Rb3Ba2PaO6 (space group C2/m); DFT (r2SCAN); hull distance 0.0 meV/atom; atomization energy per atom 5.20 eV atom⁻¹; crystal density 5.74 g/cm³; formation energy with SOC -2.735 eV atom⁻¹
HfZrAuC (space group R3m); DFT (r2SCAN); net magnetization 0.14 T; electron spin polarisation at εF -46 %
La4PdAgAu2 (space group R-3m); DFT (r2SCAN); DOS at the Fermi level 0.88 per eV per atom
FeHBr4 (space group Cc); r2SCAN+U+rVV10; hole effective mass at 14° from the c axis 4.1 m_0; hole eff. mass (14° from bc-plane normal) 17 m_0; hole effective mass along [010] 36 m_0
SrFe2I8 (space group C2/m); r2SCAN+U+rVV10; minimum iron–iodine bond distance d_min 2.51 angstrom; minimum strontium–iodine bond distance d_min 3.26 angstrom
Ba3CePu2O9 (space group P-3m1); r2SCAN+U; max. atomic-sphere spin moment ms 3.54 μ_B
La2Ag2Zn (space group C2/m); DFT (r2SCAN); ρλ along the worst axis 27.4 ×10⁻¹⁶ Ω m²; spin polarization P of the electric current -4 %
Ba2Cu2SeSF2 (space group P4mm); hybrid DFT (HSE06); computed smallest direct band-gap energy Eg,dir 2.65 eV; computed band gap including spin-orbit coupling 2.63 eV